According to DFT (r2SCAN), Pt1 Sn1 Y2 (space group Pmn21) has a density of 8.15 g/cm³, an energy above competing phases of 29 meV/atom, a cohesive energy of 5.39 eV/atom and a states at Fermi level of 0.19 per eV per atom. According to an optimally tuned hybrid (PBE-based), TlSrF3 (space group P4/nmm) has a tuned share of exact exchange at short range of 37.2 % and a spread of the Wannier function that it's tuned on of 3.05 Å². According to hybrid DFT (HSE06), Cs1 La1 Te4 (space group P4/nbm) has a calculated band gap of 1.01 eV. At the DFT-PBE level, Ru1 Ti3 (space group Pm-3n) shows a density of 6.43 g/cm³, an energy above competing phases of 109 meV/atom, a cohesive energy of 5.92 eV/atom and a states at Fermi level of 1.29 per eV per atom. According to the free ion's multiplets, La2CeAs3 (space group P-3m1) has a free f ion's effective moment at 300 K of 2.6 μB. According to r²SCAN+U, F6 Ni1 Tc1 (space group R-3) has a calculated least direct gap of 3.34 eV. At the r²SCAN+U level, MnF4 (space group I41/a) (element: Li) shows a mean voltage of filling it with Li of 5.24 V and a capacity on filling it with Li of 51 mAh/g. According to DFT-PBE, Cs1 S2 Sc1 (space group R-3m) has a calculated least direct gap of 2.35 eV.